DFT results

Formula & System & Functional & Remark & Result \\
\hline
gaseous Co(EtCp)2 & - & ωB97M-V//PBE0-D3(BJ) & a ground state's spin is unsure & ground-state spin multiplicity 2 \\
gaseous MoF4Cl⁻ & anion of: chlorotetrafluoromolybdenum & ωB97M-V//ωB97X-D3(BJ) & - & spin multiplicity of the ground state 3 \\
gaseous CoFCl⁺ & cation of: chlorofluorocobalt & ωB97M-V//ωB97X-D3(BJ) & - & spin multiplicity of the ground state 5 \\
gaseous ZrI2 & name: zirconium diiodide & ωB97M-V//ωB97X-D3(BJ) & - & spin multiplicity of the ground state 3 \\